According to PET-MAD-S 1.6 (machine-learned potential), the neutral indium self-interstitial (Inᵢ) in Ga₂InAs₃ (P3m1, No. 156) (24-atom simulation cell, with respect to the elemental phases) has a formation energy of 2.62 eV.

At the optB88-vdW level, a neutral missing tellurium atom (v_{Te}) (next to 3 Ge and 3 Te) in GST124 (R3̄m, No. 166) (28-atom simulation cell, with respect to the elemental phases) shows a formation energy of 0.75 eV.